Simulation summary

compound  case  method  remark  ionization energy [eV]
WMoO6  sheet, uniaxially strained by +2.4% along a shortest lattice vector  HSE06@PBE  doubtful  9.19
HfO2 (hafnium(IV) oxide)  sheet  LAK  -  8.27
MoS2  sheet  PBE0@PBE  -  6.44
Hf2Sn2TeS3Se4  sheet  rSCAN  doubtful  6.21